crystal; space group; case; method; calculated bandgap energy [eV]
Pd3PtMg2; Cmmm; under biaxial strain of +1.5% in the (001) plane; r²SCAN+SOC; 0.0
GdVO4 (gadolinium vanadate); P2/c; in the GdTaO4 lattice; HSE12s; 4.0